Calculated properties

* dissociation of adsorbed CH₃CH(CH₃)OH into adsorbed CH₃CH(CH₂)OH and H on Mo(110) with 2.3 preadsorbed Cp ligands per nm², 1.75 nm² cell: harmonic transition-state theory on RPBE//rev-vdW-DF2 (remark: any barrier to entering the layer is left out; may be too fast, as any rise to the separated fragments isn't counted) log10 of the reaction probability per collision from the gas (300 °C, if the layer doesn't block it) -16.1
* reaction Ru(dmpd)2* → Ru(CH3C(CH)CHC(CH2)CH3)(dmpd)* + H* on Ru(0001) precovered with 7.5 O per nm², 1.59 nm² cell, dmpd: 2,4-dimethylpentadienyl: harmonic transition-state theory on optB88-vdW//rev-vdW-DF2 (remark: the same calculation in rev-vdW-DF2 missed its lab check on clean surfaces' barriers; any barrier to entering the layer is left out; may be too fast, as any rise to the separated fragments isn't counted) log10 of the reaction probability per collision from the gas (300 °C, if the layer doesn't block it) 0.0
* reaction H2O2* → 2 OH* on Rh(111) precovered with 2.5 Me-amd per nm², 1.57 nm² cell, Me-amd: N,N'-dimethylacetamidinate: harmonic transition-state theory on r²SCAN+rVV10//rev-vdW-DF2 (remark: the same calculation in rev-vdW-DF2 missed its lab check on clean surfaces' barriers; any barrier to entering the layer is left out; the slab's lower magnetic state isn't used) log10 of the reaction probability per collision from the gas (300 °C, if the layer doesn't block it) 0.0